| crystal | symmetry | case | functional | remark | result |
|---|---|---|---|---|---|
| BiBO3 | P21/c | As substituting for Bi, 1 in 8 | r²SCAN | doubtful: the cell isn't fully relaxed | energy of substitution 0.90 eV |
| (010)-oriented Ag2SiSeTe2 surface | Cmc21, #36 | 7.4 Å thick | HISS | - | electron affinity 3.77 eV |
| Ba5Rh2Au | Fmmm | - | HSE12 | - | electronic density of states near the Fermi level (within about 0.4 eV) 0.501 states/eV per atom |
| Zr8NO2 | - | film, in (10-10) orientation,, around 12 Å in thickness, indices relative to the ordered structure's axes, outermost O exchanged for S | HSE06 | - | theoretical energy gap 0.00 eV |
| FePt5 | P-62m | Zn substituting for Fe, 1 in 6 | r2SCAN+rVV10 | - | energy of substitution -0.06 eV |
| CuAu | P-3m1, #164 | point defect Co(Cu), 1 of 18 replaced | LDA | - | electronic density of states near the Fermi level (within about 0.4 eV) 0.396 states/eV per atom; spin polarisation of the electronic states near the Fermi level -22.31 %; largest local spin magnetic moment μ_spin 1.430 μB |
| (100)-oriented PdYBC surface | P4/nmm, #129 | 11.1 Å thick | GGA-PBEsol | - | specific surface energy 1.96 J/m2 |
| ZrS | P4/nmm | - | WC | - | electronic density of states near the Fermi level (within about 0.4 eV) 0.599 states/eV per atom |